DFT results

Within GGA-PBEsol, the Ga_{Al} defect in CoAl₂ (No. 164) (12.5% Ga-doped) is found to have a D(E) averaged from about 0.4 eV below to about 0.4 eV above E_F of 0.643 states/eV per atom, a spin polarisation near the Fermi level of -13.85 %, a net magnetic moment of the simulation cell (spin only) of 1.815 Bohr magnetons and a max. atomic spin moment m_s of 0.523 Bohr magnetons.